First-principles data

When an O vacancy with 2 N in place of 2 O beside it near the interface of monoclinic HfO2(001) on amorphous SiO2 (0.7 Å into the monoclinic HfO2 from interface 1) is calculated with TASK (remark: one site in one model; shallow levels aren't counted; involves a charge at which two N have bonded as N2 or its anion; the defect moves or rebonds away from this site; a nearby site is lower; a lower state of another sort isn't counted; includes a wider rearrangement of the stack; a more oxidized form may be more stable), the lowest-formation-energy charge state at the VBM of monoclinic HfO2 is 6 e and the lowest-energy charge state with E_F at the CBM of monoclinic HfO2 is -2 e.